First-principles data

crystal, symmetry, system, method, remark, result
"SiH2I adsorbed on (100)-oriented, Co/Si-terminated CoSi after prior adsorption of 3.4 CO per nm²", -, cell cross-section 1.17 nm^2, r2SCAN+rVV10//rev-vdW-DF2, the same calculation in rev-vdW-DF2 missed its lab check on clean surfaces; the slab's lower magnetic state isn't used, E_f [SiH4(g)/HI(g)/H2(g) reference] -3.13 eV; change in adsorption energy relative to the clean surface (positive = weaker binding) -0.11 eV
bare monoclinic ZrO2(001), -, "ordered monolayer of the carboxylic acid C9H18O2 (R-COOH → RCOO* + H*, R = octyl, H* on a surface anion)", optB88-vdW on rev-vdW-DF2 geometries, "this kind of calculation missed its lab check; at one density or more, includes a rearrangement of the surface", "surface coverage giving the lowest energy per molecule, out of 2.48 and 3.73 2.48 molecules/nm²"
antipolar orthorhombic (Pbca) Hf0.25Zr0.75O2 with Ge on 3.12% of the cation sites, -, "stress-free, one quasi-random Zr24Hf7GeO64 cell", r2SCAN+rVV10, not checked against measurements, total energy difference with respect to the polar Pca2_1 polymorph -0.6 meV per formula unit
C2H6 adsorbed on fluorinated bixbyite In2O3(111) with 3.4 bridging F per nm², -, "non-dissociative adsorption, θ = 0.56 nm⁻²", r2SCAN+rVV10, -, "E_def,surf 0.01 eV; adsorbate deformation energy 0.02 eV; interaction term of the adsorption energy, with adsorbate and surface in their deformed geometries -0.48 eV; nonlocal dispersion contribution to the adsorption energy -0.23 eV"
4H-SiC, -, "scandium-oxygen pair (Sc_Si–O_i), 4H polytype, charge 0, spin 1/2, on the quasi-cubic site of Si, about Cs symmetry, nucleus: Sc with 1 O at 2.03 Å and 5 C at 2.08 to 2.77 Å, part of the defect, 2.42 Å from the atom with the most spin", PBEsol on HSE06 geometries, not checked against measurements, ⁴⁵Sc quadrupolar coupling constant CQ -39.5 MHz
AlH2–H bond-breaking step AlH3* → AlH2* + H* on Al-terminated D023-ZrAl3(110), -, -, r2SCAN+rVV10//rev-vdW-DF2, the same calculation in rev-vdW-DF2 missed its lab check, "intrinsic activation energy of the surface step, from the adsorbed reactant 0.41 eV; apparent activation energy relative to the gas-phase reactant -2.05 eV"
alpha-As2Te3, -, "potassium dopant on an arsenic site (K_As), 4i site, CN = 3 (Te), mean d = 2.67 Å", r2SCAN+rVV10 with HSE06 band edges, "a lower state may be missing; not converged with the cell's size; spin-orbit coupling matters here, and is left out; this method missed its lab check", charge-state transition level (0/2−) referenced to the VBM 0.22 eV; charge-state transition level (0/2−) under the CBM 0.54 eV
GaAlAs2 (P-4m2) with Si on 3.12% of the As sites (6.8×10²⁰ cm⁻³), -, "ordered alloy, periodic array of neutral dopants, at the undoped r2SCAN lattice, no spin-orbit coupling", TASK on r2SCAN geometries, not checked against measurements, "doped-to-undoped band velocity ratio at the Fermi surface, corrected for supercell band folding 0.95; unfolded spectral weight at the Fermi level 86 %; Si character of the band at the Fermi surface 7.1 %; host band weight on the substitution site before doping (at the Fermi surface) 2.5 %"
Cl on O's site in amorphous Ga-Zn oxide (Ga:Zn = 5:1), -, "at an O site originally bonded to Ga at 1.86 Å, Ga at 1.86 Å, Ga at 1.95 Å", HSE06 (relaxed in HSE06), "a learned potential made the glass; not checked against measurements; one site in one model; one of its charges may have a lower form; the ion has left its site, so it's more like an interstitial near a neutral vacancy; includes a lasting rearrangement of the glass", charge-state transition level (+/−) under the CBM 0.10 eV
La_Si defect near the polar-face SiO2/4H-SiC interface, -, "3.0 Å into the amorphous SiO2 from interface 2, the C face, (000-1), of 4H-SiC against SiO2, at a site bonded to 1 C + 3 O", DFT-r2SCAN, one site in one model; includes a wider rearrangement of the stack; not converged with the cell's size; the same calculation in HSE06 missed its lab check, Fermi level above the 4H-SiC VBM at which charge states +1 and -1 have equal formation energy 1.51 eV
SiH2I2* dissociation to SiHI2* + H* on the (110) face of Si-terminated Mo3Si carrying 3.0 CO per nm², -, cell cross-section 1.35 nm^2, harmonic transition-state theory on rev-vdW-DF2, this method missed its lab check on clean surfaces' barriers; it may split as it lands, log₁₀ of the forward rate constant kf (s⁻¹) at 200 °C 12.3; log₁₀ of the forward rate constant kf (s⁻¹) at 300 °C 12.5; log₁₀ of the forward rate constant kf (s⁻¹) at 400 °C 12.6
wurtzite GaN, P63mc, "Zn on Ga's site next to interstitial F, charge -1, spin 1/2, about Cs symmetry, nucleus: Ga with 4 N at 1.94 to 1.96 Å, 1.94 Å from the atom with the most spin, mean of 2 alike", r2SCAN on HSE06 geometries, -, ⁶⁹Ga quadrupolar coupling constant CQ 18.5 MHz; net unpaired spin inside the atomic Voronoi polyhedron -0.008 electrons
a single V adatom on Pt(100), -, -, transition-state theory on r2SCAN+rVV10, this method missed its lab check on barriers; functionals disagree on its spin, hop frequency per pathway in the easiest direction at 25 °C 3.7e-11 s⁻¹; hop frequency per pathway in the easiest direction at 100 °C 1.7e-06 s⁻¹; hop frequency per pathway in the easiest direction at 250 °C 0.35 s⁻¹; hop frequency per pathway in the easiest direction at 400 °C 310 s⁻¹
Zr, P6_3/mmc, lithium interstitial migration, RPBE on r2SCAN geometries, not checked against measurements; activation energies built on it missed their lab check, Em along [001] 0.08 eV; Em (3D) 0.34 eV
freestanding ZnO thin film with (0001) orientation and 7 cation layers derived from the wurtzite structure (P63mc), -, "2×2 supercell, 2 OH⁻ added on the face P points toward and 2 H⁺ on the opposite face, 1 substitutional Be_Zn per 36 Å² in the middle layers", PBEsol on r2SCAN+rVV10 geometries, not checked against measurements; sensitive to the arrangement of H; its sign can depend on which middle layer the dopants took, doping-induced shift of the vacuum level at the positive polar face relative to that at the negative polar face 0.16 eV
a bilayer of ZrSSe (Se-Zr-S from the bottom) on SnSe2 in AbC AbC stacking, -, "sites lettered from the bottom, anions in capitals, strained to a common lattice", rev-vdW-DF2 with spin-orbit coupling, not checked against measurements, calculated energy band gap 0.46 eV
reaction Ni(iPr-amd)2* → Ni(iPr-amd)* + iPr-amd* on Al/Ni-terminated NiAl(110) precovered with 7.3 CH3 per nm², -, "1.64 nm² cell, iPr-amd: N,N'-diisopropylacetamidinate", optB88-vdW//rev-vdW-DF2, "the same calculation in rev-vdW-DF2 missed its lab check on clean surfaces' barriers; the barrier may be too high, as the path starts above the reactants' lowest state; only an estimate, as no saddle converged", "intrinsic activation energy of the surface step, from the adsorbed reactant 2.74 eV; apparent activation energy relative to the gas-phase reactant 1.30 eV"
"amorphous multicomponent oxide with In, Ga and Zn cations in a mole ratio of 1:3:2", -, "O atom (bonded to 2 Ga and 1 Zn; 2.98 Å from the defect) at an O vacancy with one H 3.6 Å away (charge -1; as H on metal; the missing O was bonded to 1 Ga and 3 Zn; the metals nearest to the vacant site are Zn at 1.2 Å, Ga at 1.6 Å, Zn at 2.4 Å, Ga at 3.0 Å and Ga at 3.5 Å)", LAK on r2SCAN geometries, "such values missed their lab check; a learned potential made the glass; metals trap two of the electrons, and in HSE06 such forms are almost never as stable as charge +1", oxygen-17 quadrupolar coupling C_Q 3.70 MHz
"borosilicate glass (Si30B8O72 model, Si:B = 15:4)", -, "one triplet O2 molecule, at one cell's bottleneck, in a ring of 6 Si, 2 B and 8 O atoms, centred 2.21 Å from the nearest atom of the undisturbed glass, closest contact O to O 2.47 Å", PBE0-D3(BJ) on r2SCAN+rVV10 geometries, not checked against measurements; the glass is a bond-switching model; the search can miss sites where the gas takes an electron or reacts, "ETS − E_gas for permeation (TS: highest point of the easiest path through the glass, gas: free-gas reference state) 0.72 eV; activation energy for diffusion, from the most stable site to the top of the easiest path through the glass 0.94 eV"
adsorbed NH3 on the Al/Ru-terminated (110) surface of RuAl, -, cell cross-section 1.01 nm^2, RPBE//rev-vdW-DF2, not checked against measurements, "E_ads per adsorbate at 1.0 nm⁻² (average, negative = bound) -0.62 eV; E_ads per adsorbate at 2.0 nm⁻² (average, negative = bound) -0.56 eV; E_ads per adsorbate at 3.0 nm⁻² (average, negative = bound) -0.47 eV; E_ads per adsorbate at 3.9 nm⁻² (average, negative = bound) -0.42 eV; E_ads per adsorbate at 4.9 nm⁻² (average, negative = bound) -0.30 eV; E_ads per adsorbate at 5.9 nm⁻² (average, negative = bound) -0.22 eV"
GaSb(110) (clean surface), -, "etch step *SbH + HF(g) → F (on 1 Ga) + *SbH-H (HF splitting its H-F bond; once the site has reacted with 1 HF), supercell cross-section 1.58 nm²", r2SCAN+rVV10, not checked against measurements, "initial-state adsorption energy Ead (negative for binding) -0.72 eV; reaction energy from separated reactants to product -0.09 eV; reaction energy of the same dissociation, from separated reactants to the lowest product found (bonding may differ from the equation) -0.44 eV"
Si2 Zr1, Cmcm, "Mg impurity, Δμi ≤ 0 and vacancy E_f ≥ 0 as the only bounds on the rich limits, no limits from other compounds", optB86b-vdW on r2SCAN geometries, not checked against measurements, "equilibrium interstitial diffusion activation energy Q in the Zr-rich limit, measured from its lowest-energy site 4.87 eV; equilibrium interstitial diffusion activation energy Q in the Si-rich limit, measured from its lowest-energy site 3.87 eV"
amorphous In-Ga oxide (In:Ga = 1:2), -, "O atom (bonded to 1 In and 2 Ga at 1.83 to 2.16 Å) (the higher in coupling of 2 such), defect-free, quenched sample 6", DFT-r2SCAN, such values missed their lab check; a learned potential made the glass, oxygen-17 quadrupolar coupling C_Q 5.50 MHz; EFG tensor asymmetry 0.51
"Si(100)-2×1 surface saturated with H–Si–Si–OH dimers, all oriented the same way within a row", -, "Si atom (in SiH2; bonded to 2 H, and to 2 O of the surface) of the adsorbed product of the step O-H* + O-SiH2Cl* → (O)2SiH2* + HCl (earlier: SiH2Cl2 binds at O-H and loses Cl as HCl), adsorbed at an areal density of 0.85/nm²", PBEsol ΔSCF on r2SCAN+rVV10 geometries, "not checked against measurements; the surface is metastable, as it has a lower form; the product may have lower forms", Si 2p3/2 binding energy minus that of Si coordinated by 2 H and 2 Cl in gas-phase SiH2Cl2 -2.48 eV
amorphous In-Zn oxide (In:Zn = 5:1), -, "H atom (of a hydroxyl; nearest O at 0.975 and 1.98 Å; its O has In at 2.18 Å (which has 6 O), In at 2.29 Å (6 O), In at 2.56 Å (6 O)) at interstitial H (charge +1; as a hydroxyl; nearest metals Zn at 2.5 Å, In at 2.6 Å, In at 2.7 Å, In at 2.9 Å and In at 3.1 Å)", LAK on r2SCAN geometries, "such values missed their lab check, which had only other elements; a learned potential made the glass", ²H quadrupole coupling constant C_Q 0.264 MHz; EFG tensor asymmetry 0.01
bare Cu(111) surface, -, "surface Cu atom (bonded to 9 Cu, and to O of the adsorbate; 0.1 Å above the adsorbate-free surface's top heavy atom) beside intact adsorbed PO(OMe)3, adsorbed at an areal density of 1.14/nm²", r2SCAN on r2SCAN+rVV10 geometries, -, Cu Bader charge (ground state) 0.18 e; Bader charge of Cu with the core hole (hole charge included) 0.68 e
the gas-phase dissociative ionization e⁻ + AlCl(SMe) → AlCl + SMe⁺ (rearranged) + 2 e⁻, -, -, B2GP-PLYP-D3(BJ)//ωB97X-D3(BJ), not checked against measurements, thermodynamic energy threshold E_thr at 0 K 9.70 eV
amorphous ternary oxide containing indium and zinc in a mole ratio of 1 to 3, -, "O atom (bonded to 2 In and 2 Zn; 3.74 Å from the defect) at interstitial H (charge -1; as H on metal; nearest metals Zn at 1.6 Å, Zn at 1.7 Å, Zn at 2.0 Å, Zn at 2.6 Å and Zn at 3.4 Å)", LAK on r2SCAN geometries, such values missed their lab check; a learned potential made the glass; usually not the lowest form at this charge, oxygen-17 quadrupolar coupling C_Q 2.00 MHz
bare TiN(100), -, "Cl atom (bonded to Si, and to Ti of the surface; one of 2 alike) of intact adsorbed SiMe2Cl2, coverage 0.86 per nm²", r2SCAN on r2SCAN+rVV10 geometries, "partly dissociated, with a bond stretched by over 18%; at best metastable, as a reacted form is lower", Cl Bader charge (ground state) -0.74 e; Bader charge of Cl with the core hole (hole charge included) -0.06 e; Bader electrons gained by the adsorbate upon core-hole creation (overestimates the charge transfer) 0.36
TiO2 in the rutile structure with Y on 2 of the Ti sites and 1 O site left vacant in 12 formula units, -, "lowest-energy configuration in the search, zero-stress geometry, symmetry P1, a ≤ b along the parent rutile axes", r2SCAN+rVV10, "this method missed its lab check; the rutile cell can't hold a distortion that may lower it; functionals disagree on whether it's polar; the soft mode is very sensitive to the pseudopotentials; the cell is polar, so this may be a frozen ferroelectric's response; undoped rutile TiO2 comes out much too soft", soft-mode fraction of the ionic dielectric constant along c 0.14
Mo-for-Al substitution at the coincidence-site-lattice interface of NiAl(110) with O-terminated α-quartz SiO2(0001), -, "solute coverage 1 atom per 1.74 nm², 15:8 coincidence cell, 30° rotation, SiO2 strained 2.9% and 0.8%", DFT-r2SCAN, "this method missed its lab check; an idealized interface, with no sites tried inside the SiO2; the partner has distorted; the conductor would break within itself first; the fracture surfaces are metastable; the bare oxygen-rich face may have a lower form", "Rice-Wang ΔW_sep per solute, solute retained on the cleaved NiAl surface (< 0 embrittling) -0.04 eV; ΔW_sep/A, solute on the NiAl fracture surface 0.00 J/m²"
PtAl2, Fm-3m, "Mo migration by the vacancy mechanism, on Al's site, paired with a vacancy of Al", DFT-r2SCAN, not checked against measurements; activation energies built on it missed their lab check, "Em (3D) 1.46 eV; peak energy of the highest impurity–vacancy exchange step, measured from the most strongly bound impurity–vacancy pair 1.46 eV"